monoclinic Pb6Se5 (No. 12) by r2SCAN+rVV10 → bulk modulus K 41 GPa
orthorhombic Sc5Si6 (No. 65), (111) surface plane by DFT (r2SCAN) → specific surface energy 1.19 J m-2
orthorhombic PtLa2O4 (No. 64) by r2SCAN+rVV10 → bulk modulus K 146 GPa
orthorhombic Ga3CoZr4 (No. 25), (001) surface plane by DFT (r2SCAN) → specific surface energy 1.58 J m-2
tetragonal Ga2MgSiN4 (No. 121) by G0W0 with spin-orbit coupling → computed electronic band gap 4.68 eV
cubic Bi12BO20 (No. 197) by DFT (r2SCAN) → formation energy -1.34 eV/atom
orthorhombic SnAlF5 (No. 71) by hybrid DFT (HSE06) → computed electronic band gap 4.90 eV
Na4Zn3S5 (Pnma) by DFT (r2SCAN) → thermal-conductivity-weighted median phonon mean free path at room temperature from r2SCAN BTE calculations 16.5 nm, fractional four-phonon contribution to the inverse lifetime of heat-carrying phonons at room temperature from Boltzmann transport theory at the r2SCAN level 8.0 %
tetragonal SnZnLi2Se4 (No. 121), (101) surface plane by r2SCAN+rVV10 → specific surface energy 0.62 J m-2
orthorhombic Co5Ge (No. 65) by r2SCAN+DMFT at 600 K with a fixed double counting → T_vis of a 10 nm metal film from DMFT 23 %, energy gap of the paramagnetic phase in the DMFT optical-response calculation 0.0 eV, DMFT optical spectral weight below 0.5 eV relative to band theory 98 %, DMFT absorption coefficient at 5000 nm 34.1 per μm, reflectivity at 5000 nm (DMFT) 87 %, DMFT solar absorptance of a flat surface 32.9 %
orthorhombic Al2ZnHf (No. 63) by DFT (r2SCAN) → formation energy -0.29 eV/atom
barium tetragermanate-type BaSi4O9 (No. 150) by Boltzmann equation in r2SCAN → ratio of coherence conductivity κc to total lattice thermal conductivity κL at room temperature (BTE with the r2SCAN functional) 10.64 %, r2SCAN BTE mode-averaged phonon linewidth normalized by frequency at room temperature 0.80 %
MgAl2SiN4 (I-42m) by at 0 K, r2SCAN → largest clamped electro-optic coefficient 0.88 pm/V, clamped n³r/ε in the optimal direction (ε parallel to the applied field) 0.91 pm/V, max. n³r^S 7.6 pm/V
orthorhombic RhZr (No. 62) by DFT (r2SCAN) → attenuation length at a wavelength of 30.4 nm from time-dependent DFT 7.8 nm, attenuation length at a wavelength of 58.4 nm from time-dependent DFT 9.7 nm, reflectivity at 30.4 nm (TDDFT) 3.96 %, reflectivity at 58.4 nm (TDDFT) 9.4 %
tetragonal AlZn2AgSe4 (No. 121), (001) surface plane by r2SCAN+rVV10 → specific surface energy 0.59 J m-2
monoclinic Ta3LiO8 (No. 15) by DFT (r2SCAN) → formation energy -3.04 eV/atom